At the MACE-MPA-0 (machine-learned potential) level, Zn2CdHgS3Se (Amm2) shows a formation energy of -0.6 eV per atom.
According to r²SCAN, SnSi4Ge3C2 (No. 44) has a formation energy of 0.3 eV per atom.
According to SCAN+rVV10, Fe6Co4NiPd (No. 12) (remark: doubtful: it includes the strain energy of another functional's geometry) has a formation energy of -0.1 eV per atom.
At the r²SCAN+SOC level, MoSiC2 (No. 160) shows a formation energy of 0.2 eV per atom.
At the PBEsol level, WIrGe (F-43m) shows a formation energy of 0.0 eV per atom.
At the PET-OMat-S (machine-learned potential) level, K3Sc3Te5Se (No. 8) shows a formation energy of -1.3 eV per atom.
At the WC level, Si5C (No. 119) (remark: doubtful: it includes the strain energy of another functional's geometry) shows a formation energy of 0.2 eV per atom.
According to vdW-DF3-opt1, GaAuBi2 (No. 160) has a formation energy of 0.2 eV per atom.
At the PBEsol level, MgYZn2Ga (No. 119) shows a formation energy of -0.4 eV per atom.
According to r²SCAN+D3(BJ), dicesium telluride (Cs2Te) (No. 225) has a formation energy of -1.2 eV per atom. As measured, Cs2Te (Pnma) has a formation enthalpy of -361.42 kJ/mol (solution calorimetry).
At the optB88-vdW level, ZrCu2Ga (No. 225) shows a formation energy of -0.3 eV per atom.
At the RPA@r²SCAN level, Mg4PdAl (No. 97) shows a formation energy of -0.3 eV per atom.
According to PET-OMat-S (machine-learned potential), YHfPt4Zn2 (No. 187) has a formation energy of -0.9 eV per atom.
At the MS2 level, AuIn5 (No. 123) (remark: doubtful: it includes the strain energy of another functional's geometry) shows a formation energy of 0.0 eV per atom.
According to HSE06, Rh2PtGa (No. 123) has a formation energy of -0.5 eV per atom.
According to MS0, Cu2InAlO4 (No. 10) has a formation energy of -1.7 eV per atom.